Ba3Ca2Bi2O2 in P-4m2, no. 115 was studied in r2SCAN (remark: without LO-TO splitting), where its highest Γ-point phonon frequency equals 368 cm⁻¹.